| crystal | space group | case | method | remark | E_vac − E_VBM [eV] |
|---|---|---|---|---|---|
| (11-20) Li₂TiN₂ surface | No. 164 | 9.1-Å-thick slab | DFT-r2SCAN | - | 3.82 |
| GaAlSSe2 | Cc | (010) surface, 23.0 Å film | PBEsol+D3(BJ) | - | 5.74 |
| ordered In₀.₅Ga₀.₅Se | No. 156 | sheet, 2L | vdW-DF-cx | - | 5.77 |
| (100) Na₂ZnSiSe₄ surface | No. 82 | 10.0-Å-thick slab | HISS | - | 6.69 |
| (100) ordered In₀.₈Al₀.₂N surface | No. 119 | 6.9-Å-thick slab | PBEsol+D3(BJ) | doubtful: the cells may differ in a second way, such as a distortion that only some of them made, so their differences needn't come from the stated change | 5.25 |
| AsP | - | germanium on the arsenic site (GeAs) in a sheet, x_Ge = 12.5% | DFT-r2SCAN | - | 5.60 |
| chromium thiochloride | No. 156 | sheet, 1-layer | HISS | doubtful | 8.51 |
| (101) K₂SCl₄Br₂ surface | No. 87 | 5.7-Å-thick slab | DFT-HSE06 | - | 6.91 |
| (010) Ga₃Al₂As₄Sb surface | No. 8 | 8.2-Å-thick slab | DFT-r2SCAN | - | 5.26 |
| (001) LiInSi₂O₆ surface | No. 15 | 5.1-Å-thick slab | DFT-r2SCAN | - | 6.23 |
| (010) LaO₂ surface | No. 12 | 10.2-Å-thick slab | DFT (LDA) | - | 3.84 |
| (100) CsAlTe₂ surface | No. 140 | 9.0-Å-thick slab | LAK | - | 5.47 |
| (11-20) MgPb₂S₃ surface | No. 164 | 12.0-Å-thick slab | MS1 | doubtful: the cells may differ in a second way, such as a distortion that only some of them made, so their differences needn't come from the stated change | 5.05 |
| CsBiSTe | R3m | (11-20) surface, 13.0 Å film | HLE17 | - | 4.97 |
| (001) TlCO₂H surface | No. 52 | 11.7-Å-thick slab | DFT-r2SCAN | - | 6.55 |
| (110) Rb₂Co₂NiS₄ surface | No. 69 | 7.3-Å-thick slab | HSE12s | - | 4.34 |
| (001) LuAgTe₂ surface | No. 113 | 9.2-Å-thick slab | DFT-PBEsol | - | 5.37 |
| (010) Zn₃Se₂Te surface | No. 9 | 12.3-Å-thick slab | DFT-HSE06 | - | 6.06 |
| (010) SnGeSeTe surface | No. 160 | 6.3-Å-thick slab | DFT (LDA) | - | 4.77 |
| (100) calcium dioxide surface | No. 33 | 3.5-Å-thick slab | DFT-PBEsol | - | 5.26 |
| Pb3SnSe4 | C2/m | (010) surface, 8.6 Å film | DFT-PBEsol | - | 4.52 |
| Cs2MnCl6 | Fm-3m | (110) surface, 14.3 Å film | DFT-PBEsol | - | 6.77 |
| (010) BaAu₂GeTe₄ surface | No. 23 | 11.9-Å-thick slab | DFT-r2SCAN | - | 5.45 |
| Hg3ZnTe4 | R3m | (11-20) surface, 11.3 Å film | N12 | - | 4.72 |